Computed values

At the PET-OMat-S (machine-learned potential) level, triclinic Ta2Nb2GeP7 [#1] shows a lowest optical phonon frequency at Γ (imaginary shown as negative) of 110.6 cm⁻¹. At the SG4 level, tetragonal Hg2SiS4 [#121] shows a lowest optical phonon frequency at Γ (imaginary shown as negative) of 30.73 cm⁻¹. According to MEAM (force field), tetragonal Cr2Fe5Ni [#139] has a lowest optical phonon frequency at Γ (imaginary shown as negative) of 77.60 cm⁻¹. According to AM05, tetragonal Cu2NiSn [#123] has a lowest optical phonon frequency at Γ (imaginary shown as negative) of 128.4 cm⁻¹. At the PBEsol level, tetragonal MgHgSn2As4 [#82] shows a lowest optical phonon frequency at Γ (imaginary shown as negative) of 34.13 cm⁻¹. According to PET-MAD-S 1.6 (machine-learned potential), rhombohedral Hg4CdS3Se2 [#160] has a lowest optical phonon frequency at Γ (imaginary shown as negative) of -118.3 cm⁻¹. According to r2SCAN, monoclinic Ba3Ag2Bi4 [#12] has a lowest optical phonon frequency at Γ (imaginary shown as negative) of 28.54 cm⁻¹. At the PET-OMat-S (machine-learned potential) level, rhombohedral Mn3NiS6 [#148] shows a lowest optical phonon frequency at Γ (imaginary shown as negative) of 108.5 cm⁻¹.